Relaxed structures from a DFT study of an O vacancy holding one H in amorphous In-Nb oxide (In:Nb = 5:1)

They can include metastable forms and reference structures, such as a clean host or a free molecule. Learned potentials proposed many of the starting structures, and made any amorphous part.

A periodic cell (In50Nb10O100), relaxed in r2SCAN:
160
Lattice="12.9626 0 0 0 12.9626 0 0 0 12.9626" pbc="T T T"
In 11.854 5.128 0.046
O 8.188 8.095 0.024
O 8.506 11.092 0.089
O 2.882 2.068 0.209
O 10.44 3.514 0.177
O 7.109 5.279 0.326
O 3.382 9.949 0.341
In 4.326 3.639 0.388
In 5.001 11.494 0.516
O 5.356 7.679 0.648
In 2.185 6.016 0.756
O 0.687 4.33 0.948
In 8.935 4.518 1.134
In 9.467 9.429 1.131
Nb 9.331 12.662 1.099
O 12.869 9.94 1.27
In 1.661 11.085 1.286
In 7.128 7.255 1.652
In 12.688 7.886 1.744
O 3.492 12.391 1.812
O 10.549 0.875 1.861
O 5.188 2.24 1.894
O 3.601 4.843 1.905
O 11.739 5.9 2.233
In 3.18 1.419 2.307
O 8.025 2.954 2.254
O 1.62 7.241 2.326
O 5.716 10.725 2.27
O 9.992 11.178 2.28
O 7.767 12.578 2.356
O 8.659 6.044 2.487
O 10.767 8.481 2.512
O 7.862 9.265 2.512
O 0.163 12.145 2.806
In 12.355 1.084 2.931
O 1.28 2.071 2.86
In 0.045 4.408 2.95
In 11.793 10.419 3.062
Nb 6.509 2.6 3.192
O 2.21 10.431 3.264
Nb 7.454 10.955 3.254
O 11.61 2.933 3.365
O 6.174 7.433 3.495
In 4.182 11.142 3.632
In 10.275 6.693 3.655
O 5.883 4.232 3.939
In 2.153 8.366 4.043
O 0.104 8.918 4.024
In 3.718 4.766 4.067
O 3.698 2.47 4.236
O 6.395 1.184 4.433
O 1.482 4.584 4.389
O 3.566 6.831 4.464
In 1.248 11.939 4.608
O 4.064 9.312 4.688
O 6.134 11.38 4.653
O 3.242 12.712 4.66
In 10.241 3.258 4.807
O 8.588 10.484 4.812
O 11.088 5.132 4.925
Nb 5.237 7.837 4.95
In 1.754 2.41 4.989
O 8.2 3.123 5.023
O 9.45 0.183 5.08
O 0.211 0.868 5.08
O 11.437 10.892 5.174
O 8.66 6.402 5.328
In 7.225 4.969 5.43
O 10.738 7.872 5.478
In 4.605 0.968 5.71
O 5.629 6.244 5.941
In 8.657 8.435 5.985
In 12.476 8.918 5.992
Nb 9.859 11.579 5.982
In 7.939 1.269 6.108
O 6.573 8.86 6.114
O 3.338 4.617 6.306
O 1.358 7.693 6.254
In 1.387 5.402 6.397
O 1.157 11.081 6.446
O 10.589 2.332 6.616
In 6.47 10.893 6.68
O 0.982 3.171 6.774
In 10.63 6.068 6.755
O 6.025 1.931 6.919
O 2.981 1.253 7.028
In 12.486 1.615 6.951
O 9.253 10.077 7.192
O 7.967 12.326 7.152
O 4.822 12.169 7.287
O 4.08 9.001 7.437
O 6.933 4.512 7.54
O 12.584 5.797 7.455
In 4.771 5.421 7.632
O 10.797 12.379 7.558
In 2.645 12.157 7.703
O 9.284 7.404 7.816
O 12.005 9.375 7.984
O 0.653 0.304 8.149
In 2.11 8.327 8.13
In 12.659 11.338 8.138
O 8.243 1.826 8.224
In 2.621 2.817 8.339
O 9.905 4.818 8.358
Nb 6.385 2.75 8.6
O 6.325 7.034 8.556
In 10.048 2.806 8.663
O 4.64 3.592 8.717
In 8.117 5.903 8.708
O 3.704 6.854 8.681
Nb 5.251 8.537 8.776
O 6.216 10.242 8.814
O 1.788 10.335 8.785
O 12.198 2.729 8.897
In 10.03 9.093 8.9
O 1.967 4.651 8.993
In 9.123 12.686 9.063
In 12.846 4.762 9.188
In 5.447 12.208 9.387
O 1.232 7.195 9.7
O 5.756 1.366 9.752
O 3.385 12.297 9.848
O 7.393 3.67 10.05
In 12.918 1.093 10.075
O 10.228 1.259 10.146
O 9.857 10.926 10.053
O 12.691 11.974 10.217
O 1.997 1.972 10.336
O 10.877 7.506 10.277
O 8.38 8.669 10.317
In 2.922 5.992 10.438
O 4.402 8.714 10.423
O 7.372 12.361 10.361
In 1.654 10.973 10.731
O 8.143 6.046 10.807
O 5.183 5.689 11.013
In 12.807 7.78 11.068
O 12.826 4.652 11.198
In 7.763 10.426 11.232
Nb 6.681 4.856 11.484
O 0.206 9.719 11.455
In 3.165 0.673 11.578
Nb 9.387 7.472 11.602
In 11.4 10.871 11.58
In 6.804 1.186 11.657
O 12.677 1.766 12.021
O 5.931 3.113 12.13
In 1.24 3.202 12.135
O 2.825 4.639 12.088
O 5.814 10.115 12.074
O 5.105 0.103 12.168
In 10.606 1.647 12.245
O 2.977 7.347 12.181
O 10.54 9.04 12.326
Nb 4.393 8.633 12.423
O 1.91 12.145 12.391
O 10.783 12.479 12.672
O 8.501 1.066 12.811
O 10.03 6.123 12.75
O 0.139 6.888 12.891

A periodic cell (HIn50Nb10O99, charge +1), relaxed in r2SCAN:
160
Lattice="12.9626 0 0 0 12.9626 0 0 0 12.9626" pbc="T T T"
O 8.066 8.038 0.021
O 2.968 2.068 0.053
O 10.391 3.548 0.125
In 4.533 3.65 0.096
O 8.485 11.036 0.085
O 5.429 7.468 0.424
O 3.351 9.733 0.494
In 4.707 11.486 0.592
O 7.126 5.517 0.704
In 2.228 5.875 0.688
O 0.677 4.239 0.827
In 9.346 9.397 1.141
O 12.874 9.889 1.121
Nb 9.418 12.566 1.076
In 8.949 4.616 1.198
In 1.657 11.009 1.29
In 12.755 7.817 1.628
O 10.584 0.844 1.82
O 5.241 2.186 1.813
O 3.597 4.605 1.766
In 7.057 7.376 1.896
O 3.324 12.402 2.018
In 3.151 1.544 2.127
O 8.033 2.989 2.203
O 11.849 5.809 2.193
O 1.681 7.139 2.236
O 10.08 11.119 2.191
O 10.749 8.395 2.325
O 7.774 12.499 2.347
O 5.523 10.724 2.351
O 7.78 9.302 2.611
O 1.228 2.061 2.818
In 0.127 4.214 2.841
O 0.144 12.046 2.765
O 8.638 5.944 2.946
In 12.335 0.999 2.951
In 11.809 10.292 2.957
Nb 6.522 2.568 3.127
O 2.096 10.259 3.298
Nb 7.221 11.026 3.296
O 11.615 2.87 3.4
In 10.522 6.729 3.598
O 5.801 4.198 3.808
O 6.268 7.166 3.797
In 4.002 11.009 3.792
O 12.895 8.629 3.876
In 3.678 4.657 3.972
In 2.072 8.176 4.032
O 3.687 2.215 4.148
O 1.511 4.471 4.336
O 6.489 1.187 4.425
O 3.602 6.697 4.456
In 1.092 11.763 4.641
In 10.18 3.275 4.74
In 7.339 5.322 4.721
O 5.862 11.541 4.725
O 3.973 9.142 4.791
O 8.135 3.265 4.942
O 10.998 5.153 4.921
O 8.295 10.882 4.893
O 0.172 0.734 5.032
In 1.77 2.261 5.016
O 11.177 10.799 4.985
O 9.538 0.338 5.116
Nb 5.148 7.719 5.218
O 3.061 12.274 5.242
O 10.509 7.842 5.454
In 4.68 0.804 5.598
O 6.603 8.934 5.939
In 12.335 8.887 5.902
Nb 9.817 11.662 5.932
In 7.984 1.434 6.115
O 5.689 6.091 6.102
O 1.295 7.577 6.099
O 8.445 6.106 6.239
O 0.655 10.578 6.216
O 3.268 4.502 6.286
In 8.551 8.268 6.33
In 1.31 5.291 6.367
O 10.495 2.401 6.605
O 0.81 3.057 6.692
In 6.591 10.937 6.673
O 5.914 2.093 6.798
In 10.581 5.982 6.792
O 3.013 1.346 6.851
In 12.317 1.427 6.875
O 9.177 10.114 7.198
O 4.994 12.284 7.319
O 8.032 12.479 7.254
O 12.532 5.76 7.408
O 4.162 8.335 7.388
O 10.915 12.415 7.463
In 4.691 5.202 7.645
In 2.777 12.297 7.574
In 2.072 8.501 7.821
O 0.73 0.197 7.959
O 12.075 9.242 8.002
O 9.561 7.432 8.054
In 12.727 11.232 8.143
O 8.1 2.127 8.191
In 2.443 2.779 8.228
O 6.743 7.492 8.402
Nb 6.211 2.676 8.525
O 6.731 4.514 8.53
O 1.94 10.49 8.465
O 10.069 4.795 8.619
In 10.008 2.742 8.67
O 4.411 3.37 8.742
In 8.211 5.962 8.74
O 1.774 4.656 8.807
O 6.007 10.154 8.78
O 12.146 2.513 8.867
In 10.165 9.195 8.915
Nb 5.271 8.339 8.994
In 12.594 4.608 9.086
In 9.191 12.521 9.143
O 4.302 6.491 9.178
O 1.465 7.321 9.447
In 5.517 12.151 9.407
O 3.459 12.365 9.742
O 5.95 1.34 9.861
O 10.352 10.98 9.943
In 0.078 0.964 10.001
O 9.963 1.253 10.174
O 1.985 1.937 10.249
O 0.044 11.898 10.216
In 2.752 5.844 10.322
O 11.073 7.31 10.411
O 8.643 8.788 10.438
O 3.716 9.225 10.427
O 7.421 12.133 10.403
In 2.066 10.723 10.586
O 8.145 6.168 10.903
In 0.118 7.678 10.932
O 5.788 7.857 10.933
O 12.85 4.672 11.09
O 0.419 9.629 11.296
In 7.534 10.212 11.42
In 3.198 0.631 11.476
O 5.436 5.018 11.587
Nb 9.659 7.54 11.634
In 11.695 10.838 11.632
In 6.859 0.982 11.766
O 12.651 1.723 11.915
O 2.796 4.547 11.949
In 1.229 3.141 12.034
Nb 6.551 6.358 11.998
O 2.964 7.204 12.09
O 5.087 0.025 12.199
In 10.595 1.636 12.228
Nb 4.259 8.618 12.233
O 5.645 10.165 12.216
H 6.045 2.667 12.315
O 2.249 11.915 12.346
O 10.61 9.051 12.393
O 10.823 12.416 12.62
O 0.19 6.814 12.792
O 8.565 0.989 12.853
In 11.85 5.098 12.921
O 10.02 6.204 12.957

A periodic cell (HIn50Nb10O99, charge +1), relaxed in HSE06:
160
Lattice="12.9626 0 0 0 12.9626 0 0 0 12.9626" pbc="T T T"
O 8.106 8.037 0.042
O 2.952 2.068 0.056
O 10.382 3.543 0.126
In 4.492 3.654 0.1
O 8.525 11.033 0.087
O 5.461 7.489 0.415
O 3.385 9.765 0.477
In 4.77 11.47 0.609
O 7.145 5.543 0.694
In 2.22 5.887 0.696
O 0.666 4.245 0.82
Nb 9.452 12.566 1.069
In 8.939 4.613 1.178
In 9.383 9.399 1.15
O 12.938 9.856 1.181
In 1.691 10.999 1.301
In 12.764 7.803 1.648
O 5.207 2.207 1.824
O 3.59 4.628 1.763
O 10.588 0.804 1.868
In 7.08 7.392 1.876
O 3.339 12.394 1.984
In 3.141 1.518 2.126
O 10.161 11.111 2.127
O 7.962 3.012 2.173
O 11.857 5.803 2.208
O 1.679 7.133 2.256
O 10.772 8.385 2.347
O 5.544 10.739 2.375
O 7.831 12.449 2.36
O 7.797 9.31 2.602
O 1.229 2.055 2.803
In 0.122 4.199 2.826
O 0.17 12.043 2.798
O 8.654 5.931 2.928
In 12.352 0.987 2.966
In 11.844 10.289 2.973
Nb 6.486 2.586 3.119
O 2.142 10.265 3.317
Nb 7.248 11.011 3.313
O 11.635 2.855 3.422
In 10.523 6.712 3.604
O 5.789 4.201 3.83
O 6.283 7.166 3.765
In 4.039 10.99 3.821
O 12.928 8.652 3.911
In 3.665 4.686 3.958
In 2.087 8.187 4.041
O 3.666 2.203 4.151
O 1.5 4.469 4.326
O 6.447 1.192 4.392
O 3.621 6.714 4.422
In 7.366 5.302 4.689
O 5.901 11.515 4.741
In 1.131 11.769 4.652
In 10.194 3.258 4.752
O 4.005 9.125 4.811
O 8.149 3.241 4.911
O 10.96 5.145 4.934
O 8.327 10.852 4.874
O 0.216 0.746 5.038
In 1.769 2.286 4.999
O 11.157 10.811 4.987
O 9.507 0.317 5.151
Nb 5.185 7.701 5.176
O 3.093 12.267 5.243
O 10.537 7.827 5.459
In 4.652 0.814 5.607
O 6.606 8.914 5.937
In 12.34 8.896 5.912
Nb 9.811 11.647 5.947
In 7.933 1.395 6.066
O 5.674 6.113 6.096
O 1.303 7.581 6.136
O 8.443 6.133 6.176
O 0.638 10.601 6.213
O 3.264 4.557 6.27
In 8.566 8.262 6.296
In 1.31 5.298 6.357
O 10.578 2.401 6.59
O 0.864 3.064 6.704
In 6.571 10.909 6.689
O 5.915 2.052 6.791
In 10.57 5.976 6.802
O 3.015 1.327 6.883
In 12.38 1.454 6.876
O 9.163 10.092 7.176
O 4.982 12.261 7.337
O 8.004 12.445 7.255
O 12.526 5.701 7.406
O 4.133 8.38 7.462
O 10.884 12.374 7.473
In 4.688 5.216 7.642
In 2.786 12.297 7.611
In 2.065 8.494 7.864
O 0.732 0.197 7.961
O 9.53 7.427 8.043
O 12.034 9.269 7.995
O 8.11 2.14 8.093
In 12.717 11.243 8.116
In 2.474 2.777 8.245
O 6.707 7.47 8.415
Nb 6.239 2.674 8.496
O 6.743 4.501 8.514
O 1.919 10.495 8.481
In 10.01 2.746 8.612
O 10.008 4.789 8.578
O 4.444 3.359 8.682
O 1.805 4.641 8.844
In 8.196 5.968 8.765
O 6.004 10.142 8.798
O 12.146 2.509 8.87
In 10.126 9.197 8.9
Nb 5.269 8.34 9.005
In 12.647 4.578 9.089
In 9.159 12.537 9.126
O 4.283 6.485 9.176
In 5.517 12.149 9.407
O 1.441 7.332 9.496
O 6.013 1.373 9.847
O 3.471 12.364 9.764
In 0.094 0.967 9.997
O 10.243 10.972 9.956
O 9.895 1.29 10.136
O 12.932 11.912 10.174
O 1.994 1.921 10.261
In 2.749 5.873 10.345
O 11.046 7.331 10.418
O 7.396 12.144 10.404
O 8.627 8.782 10.451
O 3.698 9.245 10.467
In 2.029 10.718 10.595
O 8.122 6.187 10.915
O 5.75 7.837 10.932
In 0.072 7.706 10.955
O 12.83 4.661 11.09
O 0.357 9.658 11.276
In 7.572 10.249 11.421
In 3.178 0.602 11.512
O 5.441 5.016 11.629
Nb 9.646 7.554 11.644
In 11.633 10.87 11.577
In 6.844 0.995 11.78
O 12.621 1.753 11.877
In 1.216 3.146 12.031
O 2.774 4.559 11.954
Nb 6.536 6.363 12.009
O 3.001 7.213 12.133
O 5.082 0.021 12.218
In 10.563 1.657 12.168
Nb 4.274 8.635 12.229
O 5.687 10.151 12.222
H 6.016 2.66 12.327
O 2.16 11.921 12.325
O 10.608 9.056 12.383
O 10.825 12.458 12.597
O 8.565 0.97 12.849
O 0.185 6.819 12.796
In 11.845 5.098 12.915
O 10.03 6.196 12.925

A periodic cell (In50Nb10O100), relaxed in HSE06:
160
Lattice="12.9626 0 0 0 12.9626 0 0 0 12.9626" pbc="T T T"
In 11.843 5.112 0.012
O 8.22 8.095 0.043
O 8.549 11.085 0.082
O 2.883 2.066 0.201
O 10.412 3.517 0.155
O 7.131 5.282 0.306
In 4.322 3.631 0.372
O 3.397 9.925 0.373
In 4.97 11.494 0.522
O 5.388 7.681 0.635
In 2.179 6.001 0.761
O 0.666 4.328 0.934
In 8.924 4.513 1.125
Nb 9.406 12.63 1.084
In 9.494 9.427 1.153
O 12.95 9.899 1.318
In 1.692 11.076 1.305
In 7.149 7.258 1.645
In 12.671 7.856 1.697
O 10.585 0.866 1.84
O 3.471 12.402 1.811
O 5.167 2.265 1.917
O 3.591 4.83 1.893
O 11.722 5.882 2.223
O 10.182 11.177 2.151
In 3.173 1.424 2.303
O 7.98 2.983 2.26
O 1.584 7.227 2.317
O 5.7 10.78 2.285
O 7.885 12.5 2.402
O 8.681 6.054 2.453
O 10.8 8.467 2.532
O 7.872 9.304 2.507
O 1.272 2.067 2.833
O 0.192 12.141 2.843
In 12.364 1.068 2.932
In 0.015 4.392 2.922
In 11.865 10.391 3.087
Nb 6.483 2.632 3.201
O 2.233 10.44 3.284
Nb 7.414 10.949 3.283
O 11.626 2.907 3.409
O 6.169 7.452 3.465
In 10.271 6.679 3.658
In 4.185 11.148 3.661
O 5.866 4.243 3.962
In 2.167 8.375 3.997
In 3.697 4.789 4.051
O 0.149 8.946 4.102
O 3.663 2.488 4.244
O 6.368 1.211 4.416
O 1.437 4.594 4.371
O 3.573 6.854 4.407
In 1.277 11.96 4.633
O 3.257 12.731 4.649
O 4.075 9.304 4.69
O 6.117 11.397 4.681
In 10.232 3.231 4.82
O 8.596 10.521 4.787
In 1.718 2.455 4.947
O 11.025 5.118 4.933
Nb 5.249 7.838 4.919
O 8.195 3.128 5.031
O 9.443 0.194 5.129
O 0.243 0.889 5.084
O 11.405 10.898 5.174
O 8.623 6.426 5.293
In 7.219 4.976 5.442
O 10.743 7.838 5.493
In 4.567 0.998 5.718
O 5.615 6.272 5.928
In 8.654 8.418 5.993
O 6.583 8.881 6.038
In 12.469 8.872 6.026
Nb 9.851 11.578 5.982
In 7.887 1.251 6.087
O 3.317 4.685 6.267
O 1.343 7.661 6.32
In 1.366 5.412 6.384
O 1.184 11.139 6.476
O 10.654 2.338 6.614
In 6.455 10.882 6.692
O 1.027 3.173 6.78
In 10.622 6.046 6.765
O 5.995 1.924 6.914
In 12.536 1.634 6.955
O 2.998 1.23 7.092
O 9.231 10.061 7.17
O 7.946 12.323 7.177
O 4.821 12.155 7.301
O 6.888 4.543 7.528
O 12.567 5.734 7.467
O 4.077 8.988 7.479
In 4.752 5.423 7.607
O 10.773 12.341 7.565
In 2.657 12.155 7.743
O 9.281 7.389 7.816
O 11.988 9.398 7.975
O 8.212 1.9 8.147
In 12.651 11.351 8.125
O 0.64 0.309 8.161
In 2.127 8.322 8.155
O 9.854 4.796 8.319
In 2.642 2.807 8.361
O 6.352 7.087 8.539
Nb 6.393 2.754 8.582
In 10.045 2.793 8.616
O 4.643 3.581 8.668
In 8.1 5.898 8.715
O 3.732 6.834 8.714
Nb 5.244 8.528 8.808
O 6.191 10.224 8.807
O 1.791 10.331 8.808
O 12.189 2.701 8.911
In 10.007 9.096 8.887
O 1.986 4.629 9.027
In 9.11 12.655 9.063
In 12.876 4.702 9.185
In 5.46 12.222 9.366
O 1.263 7.216 9.733
O 5.817 1.383 9.757
O 3.413 12.302 9.86
O 7.355 3.721 10.016
O 9.863 10.917 10.029
In 12.957 1.084 10.077
O 10.109 1.287 10.117
O 12.683 11.978 10.208
O 10.866 7.543 10.277
O 8.384 8.695 10.344
O 2.008 1.954 10.355
O 7.357 12.33 10.362
In 2.925 5.992 10.458
O 4.435 8.682 10.468
In 1.612 10.968 10.736
O 8.133 6.072 10.806
O 5.186 5.669 11.032
In 12.794 7.786 11.051
O 12.829 4.634 11.187
In 7.738 10.421 11.272
O 0.162 9.723 11.446
Nb 6.686 4.863 11.478
In 3.169 0.651 11.591
Nb 9.39 7.49 11.604
In 11.363 10.868 11.554
In 6.809 1.175 11.683
O 12.644 1.79 11.984
O 5.955 3.124 12.144
In 1.236 3.193 12.137
O 2.815 4.633 12.094
O 5.804 10.121 12.112
O 5.106 0.124 12.207
In 10.569 1.663 12.191
O 2.997 7.333 12.22
O 10.542 9.039 12.341
Nb 4.399 8.621 12.446
O 1.934 12.11 12.389
O 10.784 12.511 12.607
O 10.049 6.13 12.699
O 8.505 1.036 12.824
O 0.121 6.873 12.86

A periodic cell (In50Nb10O100), relaxed in r2SCAN:
160
Lattice="12.9626 0 0 0 12.9626 0 0 0 12.9626" pbc="T T T"
In 11.757 5.075 0.042
O 8.095 8.142 0.021
O 3.051 2.159 0.073
In 4.639 3.725 0.101
O 8.466 11.164 0.12
In 8.273 3.635 0.42
O 5.504 7.531 0.477
O 3.371 9.74 0.583
In 4.633 11.595 0.598
O 7.297 5.544 0.687
In 2.214 5.904 0.719
O 0.616 4.238 0.876
In 9.371 9.489 1.145
Nb 9.438 12.641 1.132
O 12.903 9.892 1.167
In 1.672 11.031 1.331
In 12.73 7.813 1.674
O 10.637 0.908 1.84
O 3.624 4.65 1.786
O 5.267 2.231 1.907
In 7.156 7.383 1.966
In 3.176 1.623 2.149
O 3.291 12.474 2.089
O 10.15 11.193 2.187
O 11.82 5.847 2.253
O 1.652 7.115 2.313
O 8.049 2.941 2.372
O 10.731 8.432 2.351
O 5.519 10.877 2.359
O 7.836 12.585 2.413
O 7.8 9.413 2.6
O 0.163 12.077 2.791
O 1.262 2.119 2.852
In 0.127 4.291 2.909
In 12.39 1.04 2.966
In 11.834 10.316 2.983
Nb 6.49 2.589 3.259
O 2.09 10.287 3.327
Nb 7.211 11.088 3.305
O 8.36 6.372 3.394
O 11.673 2.891 3.482
In 10.406 6.748 3.597
O 5.845 7.572 3.57
In 3.99 11.049 3.824
O 5.805 4.263 3.883
O 12.88 8.665 3.918
In 3.686 4.734 3.978
In 2.029 8.211 4.091
O 3.702 2.295 4.2
O 1.536 4.516 4.396
O 6.45 1.181 4.53
O 3.482 6.713 4.626
In 10.136 3.223 4.72
In 1.09 11.796 4.686
O 5.848 11.514 4.757
O 10.831 5.15 4.91
In 7.364 5.292 4.913
O 8.277 10.942 4.925
In 1.772 2.309 5.044
O 8.097 3.249 5.031
O 3.848 9.241 4.95
O 11.169 10.842 4.985
O 0.189 0.774 5.06
O 9.513 0.399 5.156
Nb 5.09 7.831 5.177
O 3.051 12.332 5.275
O 10.497 7.841 5.494
In 4.649 0.856 5.669
In 12.305 8.922 5.939
Nb 9.815 11.697 5.941
O 5.71 6.165 6.016
O 6.622 8.926 5.957
In 7.957 1.439 6.21
O 1.246 7.624 6.162
O 0.633 10.62 6.256
In 1.344 5.372 6.424
In 8.558 8.266 6.399
O 3.28 4.533 6.457
O 8.431 6.058 6.474
O 10.511 2.461 6.634
O 0.824 3.106 6.722
In 6.587 10.943 6.682
In 10.586 5.972 6.814
O 3.007 1.395 6.916
In 12.329 1.482 6.901
O 5.876 2.162 6.882
O 9.238 10.146 7.211
O 4.994 12.326 7.323
O 8.017 12.493 7.311
O 12.528 5.754 7.425
O 10.922 12.469 7.446
O 4.111 8.417 7.513
In 2.773 12.34 7.616
In 4.795 5.325 7.671
In 2.015 8.577 7.87
O 0.722 0.218 7.974
O 12.155 9.257 8.036
O 9.616 7.472 8.1
O 8.089 2.205 8.233
In 2.511 2.935 8.208
In 12.701 11.275 8.227
O 6.74 7.546 8.425
O 1.941 10.56 8.516
Nb 6.197 2.742 8.6
O 6.745 4.587 8.554
In 10.016 2.769 8.697
O 10.137 4.822 8.715
O 4.442 3.496 8.848
In 8.241 6.017 8.775
O 6.03 10.217 8.771
O 12.155 2.529 8.914
O 1.731 4.721 8.907
Nb 5.277 8.408 9.047
In 10.242 9.216 8.952
In 9.233 12.486 9.146
In 12.55 4.652 9.153
O 4.366 6.54 9.25
In 5.564 12.203 9.392
O 1.491 7.384 9.518
O 10.596 11.058 9.844
O 3.508 12.409 9.775
O 5.931 1.357 9.885
In 0.218 1.021 9.989
O 9.928 1.244 10.155
O 2.077 2.022 10.259
O 0.174 11.966 10.302
In 2.796 5.904 10.362
O 11.138 7.513 10.394
O 8.68 8.95 10.426
O 7.466 12.155 10.428
O 3.75 9.275 10.496
In 2.139 10.784 10.637
O 8.194 6.277 10.913
In 0.17 7.738 11.03
O 5.864 7.994 10.99
O 12.777 4.651 11.168
O 0.508 9.689 11.389
In 3.286 0.728 11.479
In 7.504 10.22 11.502
O 5.389 5.231 11.644
Nb 9.708 7.631 11.635
In 11.768 10.892 11.663
In 6.953 0.977 11.753
O 12.766 1.694 11.94
O 2.798 4.611 11.994
In 10.705 1.585 12.125
In 1.25 3.205 12.059
Nb 6.612 6.464 12.058
O 2.997 7.258 12.153
O 5.143 0.165 12.283
Nb 4.297 8.66 12.311
O 5.616 10.271 12.271
O 6.549 2.949 12.4
O 10.628 9.189 12.415
O 2.429 11.958 12.419
O 10.831 12.452 12.623
O 10.248 3.527 12.788
O 0.213 6.801 12.85
O 8.645 1.152 12.921
O 10.159 6.373 12.881

A periodic cell (HIn50Nb10O99, charge -1), relaxed in r2SCAN:
160
Lattice="12.9626 0 0 0 12.9626 0 0 0 12.9626" pbc="T T T"
In 11.931 5.087 0.043
O 8.159 7.884 0.056
O 2.974 2.133 0.173
O 8.51 11.017 0.201
O 10.617 3.445 0.314
In 4.38 3.771 0.353
In 5.092 11.544 0.396
O 6.271 5.737 0.808
In 2.18 6.004 0.812
O 0.736 4.294 0.943
In 8.931 4.494 1.005
O 5.256 8.304 0.965
O 12.877 9.979 1.128
In 1.696 11.171 1.144
Nb 9.396 12.655 1.138
In 9.438 9.345 1.18
O 3.479 12.469 1.499
In 12.728 7.911 1.701
O 5.266 2.409 1.79
O 3.545 4.835 1.943
In 6.995 7.385 1.912
O 10.614 0.749 2.025
O 11.847 5.884 2.236
O 5.781 10.881 2.196
In 3.213 1.424 2.299
O 1.641 7.286 2.323
O 9.967 11.081 2.341
O 8.098 3.05 2.368
O 8.669 6.057 2.394
O 7.866 12.605 2.425
O 10.823 8.441 2.472
O 7.846 9.232 2.567
O 0.258 12.118 2.761
O 1.289 2.096 2.878
In 0.085 4.314 2.948
In 12.414 1.043 3.019
In 11.835 10.458 2.972
O 2.339 10.384 3.081
Nb 6.521 2.699 3.19
Nb 7.519 10.984 3.276
O 11.642 2.885 3.44
In 10.292 6.631 3.57
In 4.26 11.078 3.593
O 6.146 7.421 3.797
In 2.184 8.372 4.028
O 0.152 9.012 3.952
O 5.876 4.271 4.051
In 3.693 4.762 4.101
O 3.698 2.528 4.183
O 3.245 12.84 4.215
O 6.389 1.186 4.3
O 1.467 4.554 4.448
In 1.352 11.868 4.546
O 3.526 6.805 4.577
O 6.206 11.357 4.625
In 10.183 3.218 4.775
O 4.023 9.331 4.8
O 8.641 10.438 4.824
O 11.011 5.101 4.886
O 9.46 0.163 5.065
O 0.24 0.772 5.093
In 1.763 2.361 5.05
O 8.159 3.108 5.1
O 11.455 10.884 5.131
Nb 5.161 7.821 5.23
O 10.649 7.828 5.39
In 4.566 0.904 5.55
O 8.57 6.299 5.542
In 7.133 4.866 5.693
In 12.368 8.909 5.865
Nb 9.868 11.541 5.94
In 7.896 1.206 6.05
In 8.614 8.403 6.06
O 6.569 8.933 6.138
O 5.562 6.19 6.18
O 1.239 7.649 6.182
O 3.263 4.524 6.426
O 1.255 11.021 6.379
In 1.313 5.357 6.452
O 10.569 2.317 6.609
O 5.943 2.059 6.681
In 10.55 5.993 6.721
O 4.562 12.056 6.744
O 2.914 1.283 6.829
O 0.832 3.097 6.805
In 6.324 10.94 6.773
In 12.407 1.441 6.966
O 7.982 12.261 7.105
O 9.394 10.055 7.216
O 4.007 8.396 7.445
O 12.484 5.724 7.475
O 10.869 12.406 7.52
In 2.717 12.175 7.74
In 4.715 5.192 7.789
O 6.825 4.473 7.887
O 9.383 7.392 7.857
O 12.144 9.296 7.917
In 1.889 8.527 7.961
O 0.771 0.258 8.146
O 8.104 1.843 8.144
In 12.748 11.285 8.179
In 2.521 2.76 8.266
O 9.868 4.756 8.422
Nb 6.143 2.313 8.536
In 9.938 2.714 8.627
O 6.562 7.367 8.587
O 4.53 3.325 8.83
In 8.112 5.968 8.757
O 5.866 10.199 8.756
O 1.761 10.416 8.769
O 1.826 4.633 8.891
In 10.178 9.037 8.912
O 12.076 2.487 8.985
Nb 5.084 8.364 8.979
In 9.236 12.508 9.031
O 5.517 0.735 9.06
In 12.671 4.519 9.118
O 4.194 6.473 9.275
O 1.332 7.318 9.582
O 3.369 12.175 9.895
In 0.166 0.928 10.137
O 9.959 10.804 10.112
In 5.453 11.799 10.114
O 12.381 12.013 10.109
O 9.794 1.316 10.258
O 2.054 1.963 10.323
O 10.963 7.455 10.284
O 8.5 8.599 10.346
O 3.845 9.063 10.331
O 7.561 12.249 10.328
In 2.629 5.918 10.436
In 2.185 10.576 10.848
O 8.174 5.974 10.854
In 12.882 7.725 11.011
O 12.934 4.737 11.131
In 7.438 1.437 11.194
O 5.717 7.358 11.334
O 0.338 9.681 11.271
In 8.014 10.396 11.274
In 3.147 0.602 11.636
O 5.517 4.323 11.589
Nb 9.486 7.478 11.643
In 11.616 10.848 11.674
O 5.875 10.281 11.767
O 5.171 0.09 11.926
O 12.715 1.784 11.98
Nb 6.563 5.769 11.954
In 1.288 3.183 12.13
O 2.786 4.685 12.085
In 10.672 1.63 12.246
O 1.639 12.192 12.186
O 3.047 7.312 12.293
Nb 4.447 8.576 12.345
O 10.55 9.022 12.365
H 7.853 4.22 12.563
O 10.134 6.071 12.72
O 10.847 12.43 12.721
O 3.347 10.165 12.815
O 8.639 1.04 12.927
O 0.203 6.884 12.864
